Computed values

## K3Na2InO4 [P21/c]
hybrid DFT (HSE06) results
calculated band gap E_g: 3.56 eV